At the r2SCAN level, CuIn4SbS8 (R3m, no. 160) shows a shear modulus G of 24.9 GPa, an elastic modulus of 67.0 GPa, a ν of 0.34, a density ρ of 4.72 g/cc, a bulk modulus B of 71.3 GPa and a universal anisotropy index A^U of 0.83.
At the r2SCAN level, BeAl2SiN4 (I-42m, no. 121) shows a shear modulus G of 149 GPa, an elastic modulus of 365 GPa, a ν of 0.22, a density ρ of 3.25 g/cc, a bulk modulus B of 219 GPa and a universal anisotropy index A^U of 0.86.
According to r2SCAN, the Zr-Ga compound Zr3Ga5 (Cmcm, no. 63) has a shear modulus G of 60.2 GPa, an elastic modulus of 155 GPa, a ν of 0.28, a density ρ of 7.28 g/cc, a bulk modulus B of 120 GPa and a universal anisotropy index A^U of 0.18.
At the r2SCAN level, the Zr-Ni-Al compound Zr2Ni3Al (P6_3/mmc, no. 194) shows a shear modulus G of 74.3 GPa, an elastic modulus of 193 GPa, a ν of 0.30, a density ρ of 7.36 g/cc, a bulk modulus B of 159 GPa and a universal anisotropy index A^U of 0.70.
According to r2SCAN, GdOs2Si2 (gadolinium osmium silicide) (I4/mmm, no. 139) has a shear modulus G of 90.9 GPa, an elastic modulus of 231 GPa, a ν of 0.27, a density ρ of 11.7 g/cc, a bulk modulus B of 171 GPa and a universal anisotropy index A^U of 0.17.
According to r2SCAN, the Pd-Pt compound Pd5Pt (C2/m, no. 12) has a shear modulus G of 61.4 GPa, an elastic modulus of 167 GPa, a ν of 0.36, a density ρ of 13.4 g/cc, a bulk modulus B of 197 GPa and a universal anisotropy index A^U of 0.74.
At the r2SCAN level, Sc6Al2CN (Fm-3m, no. 225) shows a shear modulus G of 92.8 GPa, an elastic modulus of 218 GPa, a ν of 0.17, a density ρ of 3.29 g/cc, a bulk modulus B of 111 GPa and a universal anisotropy index A^U of 0.00.
According to r2SCAN, Ni5B16 (nickel boride) (Pmma, no. 51) has a shear modulus G of 164 GPa, an elastic modulus of 404 GPa, a ν of 0.23, a density ρ of 5.03 g/cc, a bulk modulus B of 253 GPa and a universal anisotropy index A^U of 0.03.
At the r2SCAN level, La12Y3In (P4/mmm) shows a shear modulus G of 19.7 GPa, an elastic modulus of 47.9 GPa, a ν of 0.22, a density ρ of 5.82 g/cc, a bulk modulus B of 28.4 GPa and a universal anisotropy index A^U of 0.83.
According to r2SCAN, the Zr-Co-Rh-Ga compound ZrCoRhGa (F-43m, no. 216) has a shear modulus G of 69.1 GPa, an elastic modulus of 183 GPa, a ν of 0.33, a density ρ of 9.01 g/cc, a bulk modulus B of 175 GPa and a universal anisotropy index A^U of 0.28.
At the r2SCAN level, Na4ZrMo4O16 (I41/a) shows a shear modulus G of 21.5 GPa, an elastic modulus of 56.9 GPa, a ν of 0.33, a density ρ of 3.85 g/cc, a bulk modulus B of 54.2 GPa and a universal anisotropy index A^U of 0.28.
At the r2SCAN+rVV10 level, BiTaF8 (bismuth tantalum fluoride) (P2_1/m, no. 11) shows a shear modulus G of 15.1 GPa, an elastic modulus of 39.2 GPa, a ν of 0.30, a density ρ of 6.18 g/cc, a bulk modulus B of 31.2 GPa and a universal anisotropy index A^U of 0.68.
Experiment gives Zn4P6N12Se (I-43m) a density of 4.12 g/cm³ (cubic, calculated from X-ray cell). At the r2SCAN level, Zn4P6N12Se (I-43m, no. 217) shows a shear modulus G of 86.0 GPa, an elastic modulus of 220 GPa, a ν of 0.28, a density ρ of 4.14 g/cc, a bulk modulus B of 166 GPa and a universal anisotropy index A^U of 0.23.
At the r2SCAN level, RhGaSb (rhodium gallium antimonide) (F-43m, no. 216) shows a shear modulus G of 25.3 GPa, an elastic modulus of 71.0 GPa, a ν of 0.40, a density ρ of 8.50 g/cc, a bulk modulus B of 124 GPa and a universal anisotropy index A^U of 0.02.
At the r2SCAN+rVV10 level, BaScMgBi2 (I-4m2) shows a shear modulus G of 19.0 GPa, an elastic modulus of 48.9 GPa, a ν of 0.28, a density ρ of 6.49 g/cc, a bulk modulus B of 37.8 GPa and a universal anisotropy index A^U of 0.49.
At the r2SCAN level, the La-Mg-Pd compound La2MgPd2 (P4/mbm, no. 127) shows a shear modulus G of 22.7 GPa, an elastic modulus of 60.9 GPa, a ν of 0.34, a density ρ of 6.83 g/cc, a bulk modulus B of 64.9 GPa and a universal anisotropy index A^U of 0.56.
According to r2SCAN, YRuPdGe2 (I-4m2) has a shear modulus G of 68.1 GPa, an elastic modulus of 176 GPa, a ν of 0.29, a density ρ of 8.30 g/cc, a bulk modulus B of 139 GPa and a universal anisotropy index A^U of 0.20.
At the r2SCAN level, the Y-Rh-In compound Y5Rh2In4 (Pbam, no. 55) shows a shear modulus G of 39.3 GPa, an elastic modulus of 100 GPa, a ν of 0.27, a density ρ of 6.97 g/cc, a bulk modulus B of 73.8 GPa and a universal anisotropy index A^U of 0.21.
At the r2SCAN level, the Mg-Ni-Pd compound Mg4NiPd (P4/mmm, no. 123) shows a shear modulus G of 35.5 GPa, an elastic modulus of 90.0 GPa, a ν of 0.27, a density ρ of 4.24 g/cc, a bulk modulus B of 61.2 GPa and a universal anisotropy index A^U of 2.4.
At the r2SCAN level, the Y-Ag-Au compound Y2Ag3Au (P4mm, no. 99) shows a shear modulus G of 33.5 GPa, an elastic modulus of 89.0 GPa, a ν of 0.33, a density ρ of 9.14 g/cc, a bulk modulus B of 86.8 GPa and a universal anisotropy index A^U of 1.0.
According to r2SCAN, the La-Ag-Ga compound La4AgGa3 (P4/mmm, no. 123) has a shear modulus G of 22.7 GPa, an elastic modulus of 59.8 GPa, a ν of 0.32, a density ρ of 6.66 g/cc, a bulk modulus B of 54.7 GPa and a universal anisotropy index A^U of 0.68.
At the r2SCAN level, the Y-Mg-Au compound YMg4Au5 (P4/mmm, no. 123) shows a shear modulus G of 34.0 GPa, an elastic modulus of 90.7 GPa, a ν of 0.33, a density ρ of 10.5 g/cc, a bulk modulus B of 90.0 GPa and a universal anisotropy index A^U of 1.3.
According to r2SCAN+U, Sr4MnF10 (strontium manganese fluoride) (I4/m, no. 87) has a shear modulus G of 28.8 GPa, an elastic modulus of 77.2 GPa, a ν of 0.34, a density ρ of 4.34 g/cc, a bulk modulus B of 80.7 GPa and a universal anisotropy index A^U of 0.74.
At the r2SCAN level, Hf2CuAl3 (R-3m) shows a shear modulus G of 96.9 GPa, an elastic modulus of 234 GPa, a ν of 0.21, a density ρ of 8.46 g/cc, a bulk modulus B of 134 GPa and a universal anisotropy index A^U of 0.03.
According to r2SCAN, Ta2PdS5 (tantalum palladium sulfide) (C2/m, no. 12) has a shear modulus G of 21.9 GPa, an elastic modulus of 58.9 GPa, a ν of 0.35, a density ρ of 6.78 g/cc, a bulk modulus B of 56.4 GPa and a universal anisotropy index A^U of 18.
According to r2SCAN, Mo2AlSi (molybdenum aluminum silicide) (P4mm, no. 99) has a shear modulus G of 136 GPa, an elastic modulus of 335 GPa, a ν of 0.23, a density ρ of 7.09 g/cc, a bulk modulus B of 206 GPa and a universal anisotropy index A^U of 0.28.
According to r2SCAN, ZrNb3Al2C2 (zirconium niobium aluminum carbide) (P3m1, no. 156) has a shear modulus G of 116 GPa, an elastic modulus of 283 GPa, a ν of 0.22, a density ρ of 6.13 g/cc, a bulk modulus B of 171 GPa and a universal anisotropy index A^U of 0.09.
According to r2SCAN, alluaudite-type NaCdIn2(PO4)3 has a shear modulus G of 43.4 GPa, an elastic modulus of 113 GPa, a ν of 0.30, a density ρ of 4.43 g/cc, a bulk modulus B of 88.7 GPa and a universal anisotropy index A^U of 0.66.
According to r2SCAN, the Pd-Au-Sn compound Pd2Au3Sn2 (C2/m, no. 12) has a shear modulus G of 21.5 GPa, an elastic modulus of 60.8 GPa, a ν of 0.41, a density ρ of 13.5 g/cc, a bulk modulus B of 110 GPa and a universal anisotropy index A^U of 2.7.
At the r2SCAN+rVV10 level, Bi3Sb2 (Cm) shows a shear modulus G of 20.1 GPa, an elastic modulus of 51.1 GPa, a ν of 0.27, a density ρ of 8.58 g/cc, a bulk modulus B of 33.1 GPa and a universal anisotropy index A^U of 2.4.
According to r2SCAN, Ta10Ge6C (P-31m, no. 162) has a shear modulus G of 113 GPa, an elastic modulus of 290 GPa, a ν of 0.28, a density ρ of 14.1 g/cc, a bulk modulus B of 219 GPa and a universal anisotropy index A^U of 0.11.
At the r2SCAN level, the Y-Mg-Pd compound Y4Mg3Pd (P4/mmm, no. 123) shows a shear modulus G of 24.7 GPa, an elastic modulus of 63.8 GPa, a ν of 0.29, a density ρ of 4.29 g/cc, a bulk modulus B of 50.4 GPa and a universal anisotropy index A^U of 0.92.